Formula & Symmetry & Case & Method & Remark & Result \\
\hline
ordered InAs$_{0.2}$Sb$_{0.8}$ & Cm, #8 & neutral $\mathrm{H_{i}}$, 30-atom supercell, elemental reference states & SevenNet-l3i5 (machine-learned potential) & - & formation energy 0.8 eV \\
MoNi$_{5}$ & F-43m, #216 & - & PBEsol+SOC & - & electronic DOS in a window of about ±0.4 eV centered on the Fermi energy 0.996 states/eV per atom \\
NaCrF6 & R-3 & - & sX-LDA & - & maximum local spin moment 1.439 Bohr magnetons \\
Au2Zn2Al & - & (010) film, about 14 Å thick (on the ordered crystal's own axes), with Ni for the outermost Au & WC & doubtful: the cells may differ in a second way, such as a distortion that only some of them made, so their differences needn't come from the stated change & workfunction 4.4 eV \\
SrCu2B2O6 & I4/mcm & Sc substituting for Sr, 1 in 4 & GGA-PBEsol & not the ground state & substitutional energy 0.0 eV \\
Fe2NiP & P1 & Os substituting for Fe (next to 7 Fe, 3 Ni and 4 P), 1 in 16 & r²SCAN & - & lattice parameter along the a axis 4.424 Å; b lattice parameter 6.744 Å; unit cell dimension c 6.754 Å; average of the 14 shortest interatomic distances from the doping site 2.642 Å; volume change per atom 1.426 % \\
Sr$_{2}$Cu$_{4}$AsSb$_{3}$ & P-4m2, #115 & neutral $\mathrm{V_{Cu}}$ (site 3 of 3), supercell of 30 atoms & HSE & - & electronic DOS in a window of about ±0.4 eV centered on the Fermi energy 0.285 states/eV per atom \\
V$_{5}$Ga$_{3}$(1 0 0) slab & I-4m2, #119 & 3.6-Å-thick slab & HSE & - & calculated bandgap 0.0 eV \\